Computed values

Compound; Symmetry; System; Functional; Result
GexMg1−xTe (x = 0.622); R3m; random alloy; r2SCAN+rVV10; "mixing enthalpy 28.6 meV atom⁻¹; regular solution parameter Ω 0.243 eV per shared site; density 5.68 g cm⁻³; deviation from Vegard's law, (V − V_Vegard)/V_Vegard -0.5 %"
Sc2Ba3O6; I4/mmm; (001) slab, O-terminated, with Ba beneath, from the bulk band edges; HSE06; electron affinity (EA) 1.32 eV
zinc-blende ZnS; -; H–H defect pair (H_i–H_i); HSE06; "complex binding energy (positive means attraction) for Fermi level at the valence band maximum -0.41 eV; complex binding energy (positive means attraction) for Fermi level in the middle of the gap 1.60 eV; complex binding energy (positive means attraction) for Fermi level at the conduction band minimum 0.29 eV; complex binding energy (positive means attraction) for neutral pair from neutral constituents 3.67 eV"
Hf2NbIn; P4/mmm; (101) surface, ending in Hf over In and, on the other side, ending in Nb over Hf; r²SCAN; "average surface energy of the two slab faces 1.98 J m-2; average of the principal surface stresses (mean of both faces, tension positive) 1.0 N/m"